* La₂Cu₂O₅ (space group C2/c, No. 15): r²SCAN+rVV10 ΔHf -2.4 eV/atom
* Y2Th5O13 (space group P1), compare: mixture: RPBE against the same mixture energy above the competing-phase mixture (RPBE) 46 meV per atom
* CrMoF₇ (space group C2/c, No. 15): r²SCAN+U cell volume per atom 15 A^3/atom
* Ta₂Co₅Ir (space group P4/mmm, No. 123): r²SCAN with spin-orbit coupling in second variation orbital contribution μL to the moment of the most magnetic atom in r²SCAN 0.060 μ_B
* Ti5InC4 (space group R3m): DFT (r2SCAN) magnetic moment per atom 0.0 Bohr magnetons per atom
* CaNb₃O₆ (space group Immm, No. 71): DFT (r2SCAN) volumetric mass density 5.65 g cm⁻³, cohesive energy per atom 6.72 eV/atom
* Cs₃ScCl₆ (space group I4/m, No. 87): r²SCAN+rVV10 ΔHf -2.5 eV/atom
* PbGeF8 (space group R-3): hybrid DFT (HSE06) calculated VBM–CBM gap 4.7 eV
* CsBiHf₂O₆ (space group Pmc2₁, No. 26): DFT (r2SCAN) magnetic moment per atom 0.0 Bohr magnetons per atom
* Ca₂Zr₃Ni₅Sb₅ (space group I4̄m2, No. 119): DFT (PBE) cell volume per atom 20 A^3/atom
* CaAgBi (space group P6₃mc, No. 186): r²SCAN+rVV10 bulk modulus K 53 GPa
* NaYCl₄ (space group P2/c, No. 13): r²SCANh calculated smallest direct band-gap energy Eg,dir 6.10 eV, volumetric mass density 2.56 g cm⁻³, E_hull (compound itself excluded from the hull) -1 meV per atom
* Cr₂VWO₈ (space group C2/m, No. 12): PBE+U magnetic moment per atom 0.6 Bohr magnetons per atom
* Na₂BeSiO₄ (space group I4̄, No. 82): DFT (r2SCAN) ΔHf -2.7 eV/atom
* Ti₆BeGa₂ (space group P6̄2m, No. 189): DFT (r2SCAN) ΔHf -0.3 eV/atom
* Sr₂MnFeAs₂F₂ (space group P4₂/nmc, No. 137): DFT (r2SCAN) volumetric mass density 5.22 g cm⁻³, cohesive energy per atom 4.47 eV/atom, density of states at the Fermi level 0.205 per eV per atom
* Cs₂KAu₃Bi₂ (space group R3m, No. 160): r²SCAN+rVV10 volumetric mass density 7.89 g cm⁻³, cohesive energy per atom 2.81 eV/atom
* antifluorite dipotassium hexabromoplatinate: DFT (r2SCAN) magnetic moment per atom 0.0 Bohr magnetons per atom
* Rb2KCdCl5 (space group Pmm2): r²SCAN+rVV10 volumetric mass density 2.86 g cm⁻³, E_hull (compound itself excluded from the hull) 56 meV per atom, cohesive energy per atom 3.15 eV/atom
* CsCoCrSe₂ (space group I4̄m2, No. 119): DFT (r2SCAN) ΔHf -0.7 eV/atom
* Cs₂VO₃ (space group Cmcm, No. 63): r²SCAN+U (remark: the magnetic order is undecided) magnetic moment per atom 0.2 Bohr magnetons per atom
* V₂Pb₁₅S₃ (space group P3̄m1, No. 164): DFT (PBEsol) magnetic moment per atom 0.0 Bohr magnetons per atom
* ordered Zr₀.₅Ti₀.₅F₃ (space group Fm3̄m, No. 225): DFT (PBE) volumetric mass density 3.02 g cm⁻³, E_hull (compound itself excluded from the hull) 24 meV per atom, cohesive energy per atom 5.71 eV/atom, density of states at the Fermi level 0.94 per eV per atom
* double perovskite Sr₂NiReO₆: DFT (r2SCAN) ΔHf -2.3 eV/atom